Simulation summary

- freestanding (010)-oriented ZrO2 thin film 7 cation layers thick, cut from the ferroelectric orthorhombic Pca2_1 phase, polar axis along c, clean surfaces: r²SCAN+rVV10 (remark: the same calculation in HSE06 missed its lab check; the k-mesh can miss a band edge) bulk-referenced IP of the surface with the higher vacuum energy 7.69 eV, ionisation energy from the bulk band edge (face with the lower vacuum level) 7.57 eV
- a free-standing (001) film of 4 cation layers cut from polar orthorhombic (Pca21) HfO2, polar axis c, bare, faces named by its polarization as cut: HSE06 on r²SCAN+rVV10 geometries (remark: not checked against measurements; the film left that phase as it relaxed, and what it became depends on the search; the k-mesh can miss a band edge) ionization potential of the positively poled surface 7.94 eV, IP on the negative side of the polarization 7.94 eV, EA of the positively polarized surface 2.31 eV, electron affinity of the negative polar surface 2.31 eV, calculated bandgap energy (counting any surface states) 5.63 eV